Simulation summary

GGA-PBE gives Mo1 Nb1 Ni1 W1 [F-43m, No. 216] a density of states within about 0.2 eV of the Fermi level of 1.226 states/eV per atom and a mean Fermi velocity of 2.589 10⁵ m/s.

GGA-PBE predicts that Al1 O3 Sc1 [C2/m, No. 12] (remark: doubtful: it includes the strain energy of another functional's geometry) has a formation energy of -3.23 eV per atom.

DFT-LDA predicts that lutetium tantalate [P-4m2, No. 115] (remark: without LO-TO splitting) has a highest zone-center phonon frequency of 679 cm⁻¹.

GGA-PBEsol predicts that Hf4 N5 Nb1 [I4/mmm, No. 139] ((001)-plane biaxial strain: +1.5%) has a strain normal to the (001) plane of -0.580 %.